| Compound | Theory | Remark | Result |
|---|---|---|---|
| reaction 1/2 [RuF5]2(g) + 5/2 N2H4(g) → Ru(s) + 5/2 NHNH(g) + 5 HF(g) | rev-vdW-DF2 | this method missed its lab check, putting depositions too far uphill | reaction free energy with each gas at 1 bar (200 °C) -3.58 eV; reaction free energy with each gas at 1 bar (300 °C) -4.21 eV; reaction free energy with each gas at 1 bar (400 °C) -4.85 eV |
| reaction 1/2 [RhCl(CO)2]2(g) + 1/3 H2(g) → Rh(s) + 2 CO(g) + 2/3 HCl(g) + 1/3 Cl(g) | rev-vdW-DF2 | this method missed its lab check, putting depositions too far uphill | reaction free energy with each gas at 1 bar (300 °C) 0.59 eV; reaction free energy with each gas at 1 bar (400 °C) 0.30 eV |